Computed values

According to DFT (r2SCAN), the Mn-N pair (Mn on Al's site and interstitial N) in Al [Fm-3m, #225] (supercell, N_sites = 108) has a Mn–N distance in the lowest-energy configuration found of 4.33 Å.